First-principles data

With HSE06 on r²SCAN+rVV10 geometries, we obtain for a vacuum-separated HfO2 (100) slab containing 6 cation planes and constructed from the antipolar orthorhombic structure (space group Pbca) (indexing cell 10.0 × 5.2 × 5.0 Å, biaxial strain: -1.5%, adsorbates: none) (remark: not checked against measurements) a surface energy per unit area (mean of both faces, relative to the equally strained crystal) of 2.02 J m-2, a total energy minus that of the strain-free bulk P21/c structure of 616.3 meV per cation, an energy of the equally strained parent crystal relative to the unstrained bulk monoclinic (P21/c) phase of 80.5 meV per cation and a magnitude of the vacuum-level offset between the two faces of 0.35 eV.